First-principles data

lead(II) fluoride (Fm3̄m, #225) ((001)-plane biaxial strain: +1.2%) was studied in WC+SOC (remark: doubtful), where its hole mass (harmonic mean over directions) equals 4.826 m_e. Within r2SCAN, PtNiAl₃ (P3m1, #156) (pressurized to 16 GPa) is found to have a density of states within about 0.2 eV of the Fermi level of 0.179 states/eV per atom. Zr₂Te₃ (R3̄, #148) was studied in PBEsol, where its volume equals 27 Å³ per atom. Within PBEsol, Ge₄SSeTe₂ (Pm, #6) ((010)-plane biaxial strain: -1.5%) is found to have a longest distance from Se to its first shell of neighbours of 3.098 Å.